DFT results

With r²SCAN+U, we obtain for ZrV2O7 [Pa-3] a V/N of 18 Å^3/atom.